DFT results

PBE gives GaIn5N6 (Cm) an average volume per atom of 15 Å3/atom.

PET-MAD-S 1.6 (machine-learned potential) predicts that MgO2Zn (Pmn21) (+1.6% biaxial strain in the (001) plane) has an average volume per atom of 12 Å3/atom.

PBE gives In4As3P (P-43m) an average volume per atom of 29 Å3/atom.

PBE gives HfN2Ti (P-6m2) an average volume per atom of 11 Å3/atom.